crystal & space group & method & maximum theoretical power conversion efficiency (PCE) of a solar absorber layer 100 nm thick [%] \\
\hline
monoclinic Mg$_{4}$W$_{2}$O$_{9}$ & C2/c & an independent-particle absorption spectrum (r²SCAN+U) & 8.3 \\